{"compound": "a-SiO2 (4.1 OH/nm²)", "system": "band of the symmetric N-C stretch of CH3 bonded to N (one mode per cell) at the reacting site after the step O-H* + SiMe3(NMe2) → O-SiMe2(NMe2)* + CH4, 1.5 nm² surface cell", "method": "DFT-PBEsol", "remark": "not checked against measurements; one small patch, and a learned potential made the glass; the product may have lower forms", "out-of-plane IR intensity per cell [km/mol]": 7.4}
{"compound": "bare Ir(111)", "system": "band of the Mo-Cl stretch of Cl bonded to Mo (one mode per cell) at the reacting site after the step MoO2Cl2 → MoO2Cl* + Cl*, 1.0 nm² cell", "method": "r²SCAN+rVV10", "remark": "not checked against measurements; the product may have lower forms", "out-of-plane IR intensity per cell [km/mol]": 49}
{"compound": "otherwise H-covered Si(001)-2×1", "system": "band of the antisymmetric Ge-H stretch of GeH3 bonded to Ge (mixed with the antisymmetric Ge-H stretch of GeH3 bonded to Si; 2 modes per cell) at the reacting site after the step Ge2H6(g) → GeH3* + GeH3* (at the two atoms of one dimer (bare Si and bare Ge)), 2.4 nm² cell", "method": "r²SCAN+rVV10", "remark": "not checked against measurements; the product may have lower forms", "out-of-plane IR intensity per cell [km/mol]": 19}
{"compound": "bare Mo(110) surface", "system": "band of the wag of NH2 bonded to two Mo (mixed with the twist of NH2 bonded to two Mo; the higher in wavenumber of 2 such; one mode per cell) at the reacting site after the step N2H4 → NH2* + NH2* (N2H4 dissociates at its N-N bond), 1.1 nm² surface cell", "method": "DFT-PBEsol", "remark": "not checked against measurements; the product may have lower forms", "out-of-plane IR intensity per cell [km/mol]": 0.2}
{"compound": "β-Si3N4(0001) with 6.0 NH2 and 6.0 NH per nm²", "system": "band of the N-H stretch of hydrogen-bonded NH2 bonded to Si (the higher in wavenumber of 2 such; one mode per cell) at the reacting site after the step N-Hf(NH2)(NMe2)2* + NH3 → N-Hf(NH2)2(NMe2)* + HNMe2 (earlier: Hf(NMe2)4 binds at N-H and loses NMe2 as HNMe2, then NH3 replaces the grafted group's NMe2 with NH2, releasing HNMe2), 1.5 nm² cell", "method": "r²SCAN+rVV10", "remark": "not checked against measurements; the product may have lower forms", "out-of-plane IR intensity per cell [km/mol]": 14}
{"compound": "bare Ru(0001) surface", "system": "band of the rock of CH3 bonded to Al (mixed with the Al-C stretch of CH3 bonded to Al; the higher in wavenumber of 2 such; one mode per cell) at the reacting site after the step AlMe3 → AlMe2* + Me*, 1.0 nm² surface cell", "method": "r²SCAN+rVV10", "remark": "not checked against measurements; the product may have lower forms", "out-of-plane IR intensity per cell [km/mol]": 24}
{"compound": "amorphous HfO2 with 6.7 OH per nm²", "system": "band of the O-H stretch of hydrogen-bonded OH bonded to two Hf (one mode per cell) at the reacting site before the step O-H* + HfCl4 → O-HfCl3* + HCl, 1.2 nm² cell", "method": "r²SCAN+rVV10", "remark": "not checked against measurements; one small patch, and a learned potential made the glass", "out-of-plane IR intensity per cell [km/mol]": 9.8}
{"compound": "a-InGaZnO4 (6.9 OH/nm²)", "system": "band of the Ga-O stretch of O bonded to Ga and Si (one mode per cell) at the reacting site before the step O-H* + O-SiH2(NHtBu)* → (O)2SiH2* + tBuNH2 (earlier: SiH2(NHtBu)2 binds at O-H and loses NHtBu as tBuNH2), 1.2 nm² surface cell", "method": "DFT-PBEsol", "remark": "not checked against measurements; one small patch, and a learned potential made the glass; rough, from few k-points", "in-plane IR intensity per cell (x + y) [km/mol]": 53}
{"compound": "bare W(110)", "system": "band of the C-H stretch of CH bonded to two C and two W (mixed with the C-H stretch of CH bonded to two C and W; one mode per cell) at the reacting site after the step aniline → NHPh* + H* (aniline dissociates at a bond to H), 1.1 nm² cell", "method": "DFT-PBEsol", "remark": "not checked against measurements; the product may have lower forms", "out-of-plane IR intensity per cell [km/mol]": 0.0}
{"compound": "hydroxylated α-Al2O3(0001), with 15.3 bridging OH per nm²", "system": "band of the Al-O stretch of OH bonded to two Al (mixed with the bend of OH bonded to two Al; one mode per cell) at the reacting site after the step O-H* + SiPh(OMe)3 → O-SiPh(OMe)2* + MeOH, 1.4 nm² cell", "method": "DFT-PBEsol", "remark": "not checked against measurements; the product may have lower forms; less sure, as it couples to atoms that were held", "out-of-plane IR intensity per cell [km/mol]": 4.3}
{"compound": "clean Ge(100)-p(2×2) with buckled dimers", "system": "band of the umbrella of CH3 bonded to Si (3 modes per cell) at the reacting site after the step SiMe3(NMe2) → SiMe3* + NMe2*, 1.3 nm² surface cell", "method": "rev-vdW-DF2", "remark": "not checked against measurements; the product may have lower forms", "out-of-plane IR intensity per cell [km/mol]": 6.7}
{"compound": "hydroxylated (001)-oriented monoclinic ZrO2 surface with 7.5 × 10¹⁴ bridging OH/cm²", "system": "band of the symmetric Si-C stretch of CH3 bonded to Si (one mode per cell) at the reacting site after the step O-H* + SiMe3(NMe2) → O-SiMe3* + HNMe2, 1.1 nm² surface cell", "method": "DFT-PBEsol", "remark": "not checked against measurements; the product may have lower forms", "out-of-plane IR intensity per cell [km/mol]": 0.4}
{"compound": "bare Rh(111) surface", "system": "band of the Si-H stretch of SiH bonded to three Rh (one mode per cell) at the reacting site after the step SiH2Cl* → SiH2* + Cl* (earlier: SiH2Cl2 dissociates at its bond to Cl), 1.0 nm² surface cell", "method": "r²SCAN+rVV10", "remark": "not checked against measurements; the product may have lower forms", "out-of-plane IR intensity per cell [km/mol]": 31}